DFT results

| Formula | Method | Remark | Result |
|---|---|---|---|
| a single Rh adatom at a B step (with a triangular microfacet), with Mn in every second site of its edge, of Rh(111) | PBEsol | the same calculation in r2SCAN+rVV10 missed its lab check on barriers; the adatom is metastable, as it's lower once it enters or rearranges the surface; the added element's arrangement is assumed | terrace hopping barrier, upper terrace 0.194 eV; diffusion barrier for hopping along the lower step edge 0.518 eV; Ea for step descent by hopping (initial state at the upper step edge) 0.739 eV; Ehrlich–Schwoebel barrier for hopping (step-descent saddle energy minus terrace saddle energy) 0.332 eV; Eex for descent of the step (from the upper edge) 0.048 eV; Schwoebel barrier for exchange at the step edge (descent saddle less terrace saddle) -0.359 eV |
| single Ru adatom at the triangular-microfacet B-type step edge of Ru(0001), In-substituted at every third edge site | RPBE | the same calculation in r2SCAN+rVV10 missed its lab check on barriers; the adatom is metastable, as it's lower once it enters or rearranges the surface; functionals disagree on its spin; the added element's arrangement is assumed | terrace hopping barrier, upper terrace 0.774 eV; diffusion barrier for hopping along the lower step edge 1.030 eV; Ea for step descent by hopping (initial state at the upper step edge) 0.731 eV; Ehrlich–Schwoebel barrier for hopping (step-descent saddle energy minus terrace saddle energy) 0.284 eV; Eex for descent of the step (from the upper edge) 0.282 eV; Schwoebel barrier for exchange at the step edge (descent saddle less terrace saddle) -0.165 eV |
| isolated Au adatom at a close-packed step edge of Mo(110) | RPBE | the same calculation in r2SCAN+rVV10 missed its lab check on barriers | terrace hopping barrier, upper terrace 0.155 eV; diffusion barrier for hopping along the lower step edge 0.194 eV; Ea for step descent by hopping (initial state at the upper step edge) 0.202 eV; Ehrlich–Schwoebel barrier for hopping (step-descent saddle energy minus terrace saddle energy) 0.042 eV |
| single Cu adatom at an Ru-substituted close-packed step of Cu(100), with every second edge atom replaced by Ru | r2SCAN+rVV10 | this method missed its lab check on barriers; the added element's arrangement is assumed | terrace hopping barrier, upper terrace 0.617 eV; diffusion barrier for hopping along the lower step edge 0.312 eV; Ea for step descent by hopping (initial state at the upper step edge) 0.772 eV; Ehrlich–Schwoebel barrier for hopping (step-descent saddle energy minus terrace saddle energy) 0.074 eV; Eex for descent of the step (from the upper edge) 0.339 eV; Schwoebel barrier for exchange at the step edge (descent saddle less terrace saddle) -0.358 eV |
| a single Mo adatom at an A step (with a square microfacet) of Ir(111) | PBEsol | the same calculation in r2SCAN+rVV10 missed its lab check on barriers | terrace hopping barrier, upper terrace 0.604 eV; diffusion barrier for hopping along the lower step edge 1.248 eV; Ea for step descent by hopping (initial state at the upper step edge) 1.072 eV; Ehrlich–Schwoebel barrier for hopping (step-descent saddle energy minus terrace saddle energy) 0.320 eV; Eex for descent of the step (from the upper edge) 0.669 eV; Schwoebel barrier for exchange at the step edge (descent saddle less terrace saddle) -0.083 eV |
| single tungsten adatom at an A-type step, with its square microfacet, on Pt(111) | r2SCAN+rVV10 | this method missed its lab check on barriers; the adatom is metastable, as it's lower once it enters or rearranges the surface; the program warned about an electronic state; the slab's magnetism may be an artefact | terrace hopping barrier, upper terrace 0.206 eV; diffusion barrier for hopping along the lower step edge 1.123 eV; Ehrlich–Schwoebel barrier for hopping (step-descent saddle energy minus terrace saddle energy) 0.861 eV; Schwoebel barrier for exchange at the step edge (descent saddle less terrace saddle) -0.344 eV |